methylated amorphous SiO2 with 2.8 × 10¹⁴ Si-CH3/cm² and 1.4 × 10¹⁴ OH/cm² (SiOCH model), reaction O-H* + Ru(PhEt)(Et-chd) → O-Ru(PhEt)(Et-chd·H)* (Ru(PhEt)(Et-chd) = (1-ethyl-1,4-cyclohexadiene)(ethylbenzene)ruthenium) at a full inhibitor layer of acetic acid (bound by AcOH + OH* → C2H3O2* + H2O; 0.7 per nm²), 1.45 nm² cell / optB88-vdW//r2SCAN+rVV10 (remark: not checked against measurements; crowded by its periodic images; one patch of a glass that a learned potential made; the slab may have a lower form) / activation energy from the adsorbed state: 1.81 eV
chlorine-assisted activation H2* + Cl* → HCl* + H* on Mo(110) precovered with 8.9 Cl per nm², 1.12 nm² cell / rev-vdW-DF2 (remark: the barrier may be too high, as the path starts above the reactants' lowest state; the layer rearranges into a higher form than its reference, and a lower one may exist) / r‡(H–H), breaking bond: 1.15 Å / transition-state H–Cl distance for the bond being formed: 1.48 Å / imaginary frequency of the transition state (magnitude, rigid slab): 362 cm-1 / net Bader charge on the adsorbate in the activated complex: -0.48 e / ZPE correction to the forward barrier: 0.01 eV
the gas-phase ion-pair formation e⁻ + RuHF → RuH⁺ + F⁻ + e⁻ / B2GP-PLYP-D3(BJ)//ωB97X-D3(BJ) (remark: not checked against measurements; a ground state's spin is unsure) / reaction threshold energy from thermochemistry at 0 K: 9.21 eV
W(NtBu)2(NMe2)2 adsorbed on β-Si3N4(0001) with 6.0 OH and 6.0 NH per nm², coverage 0.67 per nm², intact / rev-vdW-DF2//r2SCAN+rVV10 (remark: not checked against measurements; the surface is metastable, as it has a lower form) / binding energy to the surface (negative if bound): -0.88 eV
In-Ga-Zn oxide (amorphous, 1:2:1 metal atomic ratio), Ga atom (bonded to 4 O at 1.82 to 1.94 Å), defect-free, quenched sample 4 / r2SCAN with semicore states (remark: such values missed their lab check; a learned potential made the glass) / NQCC C_Q for Ga-71: 18.9 MHz
Cr atom at an interstitial site inside a suspended 2H-WS2 monolayer / rev-vdW-DF2 / preferred charge state when the Fermi level lies at the middle of the band gap: 0.00 e
the reaction CH3CC* → CH2CC* + H* on Al-terminated θ-CuAl2(001) / harmonic transition-state theory on optB88-vdW//rev-vdW-DF2 (remark: the same calculation in rev-vdW-DF2 missed its lab check on barriers; the surface itself rearranges) / log10 of the forward rate coefficient in s⁻¹ at 200 °C: 2.5 / log10 of the forward rate coefficient in s⁻¹ at 300 °C: 4.5 / log10 of the forward rate coefficient in s⁻¹ at 400 °C: 5.8 / log₁₀(k_−1/s⁻¹), reverse step, per site with θ = 1 for each reacting adsorbate, T = 300 °C: 3.2
fluorine substituting for oxygen in amorphous In2O3, at an O site originally bonded to In at 2.12 Å, In at 2.12 Å, In at 2.18 Å, In at 2.25 Å / HISS (remark: a learned potential made the glass; not checked against measurements; one site in one model; the ion has left its site, so it's more like an interstitial near a neutral vacancy) / transition level (-/+) below Ec: -1.31 eV
wurtzite aluminium nitride, W at an interstitial site, neutral, 1e20 defects/cm³, averaged over directions / HSE06 (partly with r2SCAN force constants) + T-matrix and Boltzmann transport (remark: the same calculation in r2SCAN missed its lab check; from a small supercell, whose images affect the defect strongly) / phononic thermal conductivity kph at 200 K: 103 W/(m K) / phononic thermal conductivity kph at 400 K: 69.3 W/(m K) / phononic thermal conductivity kph at 600 K: 54.6 W/(m K)
amorphous ternary oxide containing indium and zinc in a mole ratio of 1 to 5, O atom (bonded to 2 In and 3 Zn at 1.99 to 2.60 Å), defect-free, quenched sample 1 / r2SCAN with semicore states (remark: such values missed their lab check; a learned potential made the glass; the sign means little, as η is near 1) / C_Q(¹⁷O): -2.85 MHz
gaseous SnF2Cl2, name: dichlorodifluorotin / ωB97M-V//ωB97X-D3(BJ) (remark: not checked against measurements) / first vertical ionization energy: 12.74 eV / adiabatic ionization potential: 11.97 eV / E(neutral) − E(anion) with both at the neutral equilibrium geometry: 1.27 eV / EA (adiabatic): 2.55 eV / E(neutral) − E(anion) at the anion's equilibrium geometry: 3.88 eV
InGaZnO4 quenched into the amorphous state at 270 K ps⁻¹, O atom (bonded to 1 In, 1 Ga and 1 Zn; to 2 In and 1 Ga without the defect; 2.52 Å from the defect) at an O vacancy (charge +2; the missing O was bonded to 1 In and 3 Zn; nearest metals Zn at 1.9 Å, Zn at 2.1 Å, In at 2.6 Å, Zn at 2.9 Å and Ga at 3.3 Å) / HSE06 on r2SCAN geometries (remark: such values missed their lab check; a learned potential made the glass; includes a lasting rearrangement of the glass; the sign means little, as η is near 1) / C_Q(¹⁷O): 5.29 MHz
bare (100) face of TiN, WCl5 adsorbed on a full inhibitor layer of butanethiol (bound by BuSH → C4H9S* + ½ H2; 5.6 per nm²), 1.78 nm² cell, gas at 10 Pa / transition-state theory on r2SCAN+rVV10 (remark: not checked against measurements; the reference layer relaxed to a lower form; with estimated vibrations) / log10 of the fractional coverage of physisorbed or chemisorbed intact molecules in equilibrium with the gas at 400 °C, not counting reactions: -9.1
the aqueous cleavage of the Si-O bond of Si(CH3)3-OSi(CH3)3 by acid hydrolysis with H3O⁺, 3 further explicit waters, etchant at 1 mol/L, direct path with no adduct / r2SCAN-D4/SMD//B3LYP-D4 (remark: this method missed its lab check; a structure keeps a stray imaginary mode; probably too high, as the hydronium must stay beside the bond) / free energy of activation ΔG_act (25 °C, max. rise from reactants or any prior minimum): 94.6 kJ mol⁻¹ / base-10 logarithm of the per-bond Eyring rate in s⁻¹ at 25 °C and an etchant concentration of 1 mol L⁻¹: -3.8
freestanding anatase (I41/amd) TiO2 (101) slab with 4 cation layers, 2×1 cell, with 2 × (O replaced by NH) on each face per 39 Å² cell / r2SCAN+rVV10 (remark: not checked against measurements) / average bond length d_avg in cation layer 1 from the surface (mean of both sides of the slab): 1.932 Å / average bond length d_avg in cation layer 2 from the surface (mean of both sides of the slab): 1.947 Å
vacancy-compensated Zn-doped wurtzite Al0.67Sc0.33N (Zn on 12.5% of cation sites, vacancies on 4.17% of N sites), stress-free, one quasi-random Al26Sc16Zn6N46 cell / r²SCAN / open-circuit longitudinal sound velocity along the c axis: 7.97 km/s
Chevrel-phase TlMo6Se8, r2SCAN structure / r2SCAN+SOC / ⟨vF⟩: 1.48 ×10⁵ m/s
gas-phase reaction Ru(C2H5)Cp(CO) + Si(OOH)(OSiH3)3 → RuH(OOSi(OSiH3)3)(C2H5)Cp(CO), second reactant: a molecular model of a hydroperoxide; surface modeled: silica / transition-state theory with Eckart tunneling on ωB97M-V//ωB97X-D3(BJ) (remark: not checked against measurements) / decadic logarithm of the fraction of reactive collisions in the infinite-pressure limit at 100 °C: -15.1 / decadic logarithm of the fraction of reactive collisions in the infinite-pressure limit at 200 °C: -13.6 / decadic logarithm of the fraction of reactive collisions in the infinite-pressure limit at 300 °C: -12.5 / decadic logarithm of the fraction of reactive collisions in the infinite-pressure limit at 400 °C: -11.8
clean Si(001)-2×1 with its outermost two layers replaced by Ge, reaction Ge2H6(g) → GeH3* + GeH3* (dissociative adsorption; the two halves go to facing atoms of two dimer rows) at whichever two nearby dimer atoms give the lowest path (bare Ge and bare Ge), 2.36 nm² cell / transition-state theory on r2SCAN+rVV10 (remark: this method missed its lab check on barriers) / log10 r (r in s⁻¹ per free site), from the gas phase at 1 Torr and 400 °C: 0.6 / log10 r (r in s⁻¹ per free site), from the gas phase at 1 Torr and 600 °C: 0.9 / log10 r (r in s⁻¹ per free site), from the gas phase at 1 Torr and 800 °C: 1.1 / log10 r (r in s⁻¹ per free site), from the gas phase at 1 Torr and 1000 °C: 1.2 / base-10 logarithm of the rate constant (s⁻¹) at 400 °C, with the adsorbed state as the initial state: 7.3 / base-10 logarithm of the rate constant (s⁻¹) at 600 °C, with the adsorbed state as the initial state: 8.4
In-Ga-Zn oxide (amorphous, 1:1:4 metal atomic ratio), Zn atom (neighbours O at 1.95, 1.96 and 2.03 Å; H at 1.70 Å; nearest metal Zn at 2.68 Å; 1.7 Å from the defect) at interstitial H (charge -1; as H on metal; nearest metals Zn at 1.7 Å, In at 1.9 Å, Zn at 2.5 Å, In at 2.9 Å and Zn at 3.2 Å) / r²SCAN (remark: such values missed their lab check; a learned potential made the glass; usually not the lowest form at this charge) / zinc-67 quadrupolar coupling C_Q: 36.1 MHz / η (EFG): 0.28
F on O's site in amorphous In-Ga-Zn oxide (In:Ga:Zn = 4:2:3), Fermi level at the conduction band minimum, against ½F2 and ½O2 / HSE06 (relaxed in HSE06) (remark: a learned potential made the glass; not checked against measurements) / σ of the defect formation energy E^f over all sampled sites for q = +1: 0.32 eV
CH2CCHC adsorbed on Ir(111) with an O precoverage of 3.9 nm⁻², 1.03 nm² cell / optB88-vdW//rev-vdW-DF2 (remark: the same calculation in rev-vdW-DF2 missed its lab check on clean surfaces) / E_f (vs. CH4(g), H2(g)): 4.29 eV / ΔΔE_ads vs. clean surface (positive = weaker binding): 0.56 eV
reaction Al(CH2CHCH2)(N(CH3)2)* → Al(N(CH3)2)* + CH2CHCH2* on Al/Ni-terminated NiAl(110) / r2SCAN+rVV10//rev-vdW-DF2 (remark: this method puts whole depositions too far uphill) / ΔE_rxn (species adsorbed separately): 0.47 eV
[WO2(C9H6NO)(OH)(H2O)]⁰(aq), distorted octahedral, singlet, ligand bound by 1 phenolic O and 1 ring N; ligand, in any protonation state: 8-hydroxyquinolinate / B3LYP-D4/C-PCM with no outer waters / bond length from W to the ligand's phenolic O: 2.001 Å / r(W–N_ring): 2.329 Å / shortest bond length from W to oxo: 1.734 Å / longest bond length from W to oxo: 1.746 Å / r(W-OH): 1.923 Å / W–O(water) bond distance: 2.382 Å
gas-phase reaction AlH2(OH) → AlH2 + OH / ωB97M(2)//PBE0-D3(BJ) (remark: not checked against measurements) / BDE at 298 K: 545.4 kJ mol⁻¹
isolated slab with 12 metal-atom layers built from bulk antipolar Pbca HfO2 in the (100) orientation, indexed on a 10.0 × 5.2 × 5.0 Å cell, bare / r2SCAN on r2SCAN+rVV10 geometries (remark: not checked against measurements) / E_surf (mean of both faces): 2.11 J m⁻² / energy measured from that of the bulk P21/c monoclinic structure: 333.0 meV per cation / bulk energy difference ΔE, parent phase minus monoclinic (P21/c) phase: 44.1 meV per cation / magnitude of the vacuum-level offset between the two faces: 0.00 eV
bare monoclinic WO3(001), ordered monolayer of the amine C12H27N (R-NH2 → RNH2*, R = dodecyl) / optB88-vdW on rev-vdW-DF2 geometries (remark: this kind of calculation missed its lab check) / more stable of the coverages 1.84 and 3.69 by energy per molecule: 3.69 molecules/nm²
HMe-amd adsorbed on Ru/Si-terminated CsCl-type RuSi(110), HMe-amd: N,N'-dimethylacetamidine / detailed balance with unit sticking on optB88-vdW//rev-vdW-DF2 (remark: the same calculation in rev-vdW-DF2 missed its lab check on binding energies) / log10(kd/s⁻¹) for desorption at 200 °C: 4.4 / log10(kd/s⁻¹) for desorption at 300 °C: 6.7 / log10(kd/s⁻¹) for desorption at 400 °C: 8.3
SiH2(NHtBu)2 adsorbed on bare Cu(111), coverage 0.67 per nm², intact / r2SCAN+rVV10 / closest bonding distance of adsorbate Si to surface Cu: 2.35 Å / closest bonding distance of adsorbate N to surface Cu: 2.22 Å / closest bonding distance of adsorbate H to surface Cu: 1.62 Å / maximum change in Si–H bond length upon adsorption: 0.154 Å / maximum change in Si–N bond length upon adsorption: 0.067 Å / maximum change in C–N bond length upon adsorption: 0.030 Å
gas-phase reaction SiH3(nBu) → SiH3 + nBu / PBE0-D3(BJ) / Si-C bond distance to the departing ligand in the reactant complex: 1.875 Å / cumulative Wiberg-Mayer bond order of the leaving ligand to the remaining fragment: 0.93 / reciprocal of the compliance constant of the bond that breaks: 281 N/m / Bader fragment charge of the leaving ligand before dissociation: -0.67 e / vertical electronic dissociation energy (unrelaxed fragments): 395 kJ mol⁻¹
wurtzite GaN with Sr on 25% of the cation sites and Zr on 25% of the cation sites, stress-free, one quasi-random Ga24Sr12Zr12N48 cell / r2SCAN+rVV10 (remark: not checked against measurements) / unit-cell parameter a: 3.504 Å / c-axis lattice constant: 5.367 Å
gas-phase reaction Mo(acac)3 → Mo(CH3C(O)CHC(CH2)O)(acac)2 + H, acac: acetylacetonate / optB88-vdW//PBE0-D3(BJ) (remark: not checked against measurements) / ΔH_298K of reaction: 304.9 kJ mol⁻¹